Computed values

r2SCAN+rVV10 gives amorphous 49.7HfO2·42.2SiO2·8.1La2O3 (remark: a learned potential made the glass; this method failed its lab check; its conductivities tend to be low) an AF thermal conductivity at 100 K of 0.314 W m-1 K-1, an AF thermal conductivity at 150 K of 0.421 W m-1 K-1, an AF thermal conductivity at 200 K of 0.499 W m-1 K-1, an AF thermal conductivity at 250 K of 0.556 W m-1 K-1, an AF thermal conductivity at 400 K of 0.654 W m-1 K-1 and an AF thermal conductivity at 500 K of 0.688 W m-1 K-1.
r2SCAN+rVV10 predicts that a-(HfO2)0.59(TiO2)0.41 (remark: a learned potential made the glass; this method failed its lab check; its conductivities tend to be low) has an AF thermal conductivity at 100 K of 0.402 W m-1 K-1, an AF thermal conductivity at 150 K of 0.580 W m-1 K-1, an AF thermal conductivity at 200 K of 0.718 W m-1 K-1, an AF thermal conductivity at 250 K of 0.820 W m-1 K-1, an AF thermal conductivity at 400 K of 0.988 W m-1 K-1 and an AF thermal conductivity at 500 K of 1.04 W m-1 K-1.
r2SCAN+rVV10 gives a-B57C25N18 (1.877 g/cc) (remark: a learned potential made the glass; this method failed its lab check; its conductivities tend to be low) an AF thermal conductivity at 600 K of 1.87 W m-1 K-1.
r2SCAN+rVV10 gives amorphous Ge45Se39Te16 (remark: a learned potential made the glass; this method failed its lab check; its conductivities tend to be low) an AF thermal conductivity at 100 K of 0.156 W m-1 K-1, an AF thermal conductivity at 150 K of 0.166 W m-1 K-1, an AF thermal conductivity at 200 K of 0.170 W m-1 K-1, an AF thermal conductivity at 250 K of 0.172 W m-1 K-1, an AF thermal conductivity at 400 K of 0.174 W m-1 K-1 and an AF thermal conductivity at 500 K of 0.175 W m-1 K-1.
r2SCAN+rVV10 gives amorphous 22.2Nb2O5·4.4Al2O3·73.4TeO2 (remark: a learned potential made the glass; this method failed its lab check; its conductivities tend to be low) an AF thermal conductivity at 600 K of 0.688 W m-1 K-1.
r2SCAN+rVV10 gives a-As40Te17Se43 (remark: a learned potential made the glass; this method failed its lab check; its conductivities tend to be low) an AF thermal conductivity at 100 K of 0.123 W m-1 K-1, an AF thermal conductivity at 150 K of 0.130 W m-1 K-1, an AF thermal conductivity at 200 K of 0.133 W m-1 K-1, an AF thermal conductivity at 250 K of 0.134 W m-1 K-1, an AF thermal conductivity at 400 K of 0.135 W m-1 K-1 and an AF thermal conductivity at 500 K of 0.136 W m-1 K-1.
r2SCAN+rVV10 gives a-Si0.85Mg0.15O0.74N0.74 (remark: a learned potential made the glass; this method failed its lab check; its conductivities tend to be low) an AF thermal conductivity at 100 K of 0.472 W m-1 K-1, an AF thermal conductivity at 150 K of 0.725 W m-1 K-1, an AF thermal conductivity at 200 K of 0.913 W m-1 K-1, an AF thermal conductivity at 250 K of 1.05 W m-1 K-1, an AF thermal conductivity at 400 K of 1.30 W m-1 K-1 and an AF thermal conductivity at 500 K of 1.38 W m-1 K-1.
r2SCAN+rVV10 gives amorphous 61.5Ga2O3·16.5In2O3·16.5ZnO·5.5Al2O3 (remark: a learned potential made the glass; this method failed its lab check; its conductivities tend to be low) an AF thermal conductivity at 600 K of 0.948 W m-1 K-1.
r2SCAN+rVV10 gives a-Ge48Sb14Te38 (remark: a learned potential made the glass; this method failed its lab check; its conductivities tend to be low) an AF thermal conductivity at 600 K of 0.170 W m-1 K-1.
r2SCAN+rVV10 predicts that amorphous 70.1TeO2-24.9WO3-5ZrO2 (mol%) (remark: a learned potential made the glass; this method failed its lab check; its conductivities tend to be low) has an AF thermal conductivity at 600 K of 0.623 W m-1 K-1.
r2SCAN+rVV10 predicts that amorphous 61.3TiO2·31.2SiO2·7.5Ta2O5 (remark: a learned potential made the glass; this method failed its lab check; its conductivities tend to be low) has an AF thermal conductivity at 100 K of 0.432 W m-1 K-1, an AF thermal conductivity at 150 K of 0.607 W m-1 K-1, an AF thermal conductivity at 200 K of 0.733 W m-1 K-1, an AF thermal conductivity at 250 K of 0.826 W m-1 K-1, an AF thermal conductivity at 400 K of 0.989 W m-1 K-1 and an AF thermal conductivity at 500 K of 1.05 W m-1 K-1.
r2SCAN+rVV10 gives a-Ge15Sb47Te38 (remark: a learned potential made the glass; this method failed its lab check; its conductivities tend to be low) an AF thermal conductivity at 600 K of 0.163 W m-1 K-1.